Compound	Space group	System	Functional	Remark	Result	experiment
ordered In0.75Ga0.25Sb	P3m1	-	PET-MAD-S 1.6 (machine-learned potential)	-	average volume per atom 33.5 Å³/atom	-
ClLi4N	R-3m	(0001) biaxial strain, ε = -2%	PET-OMAD-S (machine-learned potential)	-	average volume per atom 12.0 Å³/atom	-
GeSi3	P-4m2	-4.5% biaxial strain in the (001) plane, other dimensions held	GFN1-xTB (tight binding)	-	lowest zone-center optical phonon frequency (negative if imaginary) 67.21 cm^-1	-
antifluorite lithium sulphide	-	-	PBE+D4	-	bulk elastic modulus 44 GPa	bulk modulus = 52 GPa
Al2GaIn3N6	P3m1	-	optB88-vdW	doubtful: it includes the strain energy of another functional's geometry	formation enthalpy -0.54 eV atom⁻¹	-
β-AlGaO3	C2/m	under biaxial strain of +2.4% in the (010) plane, other dimensions fixed	PBE	-	electron band mass 0.29 m_0	-
Co7Rh	Amm2	-	MACE-MPA-0 (machine-learned potential)	-	Hill shear modulus 94.63 GPa; Hill-averaged Young's modulus 246.3 GPa; Poisson's ratio (Voigt–Reuss–Hill average) 0.301; isotropic aggregate V_P 5.965 km s⁻¹; v_t (polycrystal) 3.180 km s⁻¹; Debye temperature from elastic constants 469.5 K	-
FeGe2LaPt	I-4m2	in the LaFePtSi2 lattice	PBE	-	average DOS within approximately ±0.2 eV of the Fermi level 0.586 states/eV per atom	-
Nb3Si2V3	R32	in the Ta3Nb3Si2 lattice	PBEsol	-	calculated band gap E_g 0.00 eV	-
HfO6SiSn	P2	uniaxially strained by +3% along [010], zero transverse strain	PET-OMAD-S (machine-learned potential)	-	elastic strain energy 5.704 meV atom⁻¹; uniaxial stress (tension positive) 3.047 GPa	-
GaN2Y	P3m1	in the InGaN2 lattice	PBE	-	calculated E_g^dir 1.992 eV	-
1T-HfS2	P-3m1	-2.4% biaxial strain in the (0001) plane	PBE+D3(BJ)	-	calculated band gap E_g 0.66 eV	unstrained HfS2 (P-3m1): band gap = 2.0 eV (indirect)